Calculated properties

| Compound | Space group | System | Functional | Remark | Magnetization M [Bohr magnetons per atom] | lab value |
|---|---|---|---|---|---|---|
| hexagonal CdGe2Mn3 | P6/mmm | - | r2SCAN | - | 1.53 | - |
| cubic GaMnMo4Se8 | F-43m | (111)-plane biaxial strain: -3% | PBEsol | - | 0.29 | - |
| trigonal CrSe2Te4W2 | P3m1 | ferromagnetic | HSE06 | - | 0.23 | - |
| trigonal copper(II) hexafluorosilicate | P-31c | - | r2SCAN+rVV10 | - | 0.12 | - |
| Fe2Mn | C2/m | +3% uniaxial strain along [010] | HSE06 | - | 0.00 | - |
| ferberite (iron tungstate) | - | (001)-plane biaxial strain: +2.25% | optB88-vdW | - | 0.67 | - |
| Mn2Cd5Ga | Pbam | - | r2SCAN | - | 0.95 | - |
| CrCu3 | I4/mmm | - | r2SCAN+rVV10 | - | 0.00 | - |
| tetragonal FeNiPt6 | P4/mmm | (001)-plane biaxial strain: +2% | WC | - | 0.60 | - |
| orthorhombic F2I2Ru | Cmmm | - | r2SCAN+rVV10 | not the ground state; doubtful: it relaxed to a cell whose proportions differ from the given one's by over 8% | 0.40 | - |
| cubic FeGaMn6O2 | Fm-3m | - | BLYP | - | 2.17 | - |
| tetragonal diiron boride | I4/mcm | at 1.5 GPa | rSCAN | - | 1.55 | Fe2B (I4/mcm) at ambient pressure: saturation moment per atom = 1.27 μB (extrapolated to 0 K) |
| tetragonal Al5Co4Mn | P4/mmm | lattice parameters set to MnCo4Ga5 values | AM05 | - | 0.24 | - |
| rhombohedral Cl6Na2Os | R-3 | (0001)-plane biaxial strain: -1.5% | PBEsol+SOC | - | 0.16 | - |
| Pd6NiBi | P4/mmm | +1% uniaxial strain along [001] | MS-B86bl | - | 0.21 | - |
| Fe4Co4PtNi | Amm2 | at 10 GPa | PBEsol | - | 1.62 | - |
| tetragonal Cu2MnPt | P4/mmm | at 2.5 GPa | vdW-DF | - | 1.15 | - |
| monoclinic CuF2H4O2 | C2/m | - | r2SCAN+rVV10 | - | 0.11 | - |
| tetragonal HfMn2Zn3 | P4/mmm | - | PBEsol | not the ground state | 1.00 | - |
| C12H12Br2Cl2CuN2 | P-1 | +3% biaxial strain in the (001) plane, other dimensions held | r2SCAN+D3(BJ) | - | 0.03 | - |
| orthorhombic CoNi3Ru3 | Imm2 | - | r2SCAN | - | 0.52 | - |
| cubic BaCrF6 | Fm-3m | 120° spin-spiral state | LDA | - | 0.00 | - |
| monoclinic Co2CuNi | P21/m | [100] axis strained uniaxially by +3% | PBEsol | - | 0.93 | - |
| cubic LuMn6Se8 | Fm-3m | +2% uniaxial deformation along [111], cell otherwise fixed | HSE06 | not the ground state | 1.93 | - |